Computed values

orthorhombic disilver sulfate(010) slab [Fddd], 14.2 Å thick film by PBEsol => surface energy per unit area 0.24 J/m^2
ordered Hf0.5Zr0.5O2 [Cmmm] by PBE0@PBE => calculated largest energy gap near the Fermi level 6.303 eV, calculated energy gap between occupied and unoccupied states 6.303 eV
delafossite PdCoO2(11-20) slab, 4.2 Å thick film by MACE-MPA-0 (machine-learned potential) => surface energy per unit area 0.83 J/m^2
LiAg3Br4(010) slab [C2/m], 8.2 Å thick film by PBE => VBM depth below vacuum 6.00 eV
Y2Sc3In3N8 [Pmm2] by PET-OMat-S (machine-learned potential) => enthalpy of formation -1.04 eV atom⁻¹
CaSnSiO5 [C2/c], Ga substituting for Si, 1 in 4 by MACE-MPA-0 (machine-learned potential) => substitutional energy 4.32 eV
InAlS3 [R32] by PBEsol => cell parameter a 6.316 Å, c-axis lattice parameter 16.89 Å, mass density 4.063 g/cc, average nearest-neighbour interatomic distance 2.448 Å, average nearest-neighbor distance around S (CN = 4) 2.521 Å
TiSn2Se6, In_Sn in a sheet, substituted fraction x = 1/6 by PBEsol => WF 5.93 eV
TiGeSi(110) slab [F222], 8.5 Å thick film by PBE => average nearest-neighbour interatomic distance 2.546 Å, distance between the top and bottom atomic planes of the slab 7.601 Å, shortest interatomic distance d_min 2.502 Å
In2Ga3AlAs6 [Cm] by PBEsol => mean atomic volume 24.4 Å³/atom
monoclinic InSe [C2/m], sheet, 2 layers by PBE+D3(BJ) => energy of cleavage 0.51 J/m^2
antiferrodistortive strontium titanium trioxide(100) slab, 11.1 Å thick film by MACE-MPA-0 (machine-learned potential) => surface energy per unit area 0.88 J/m^2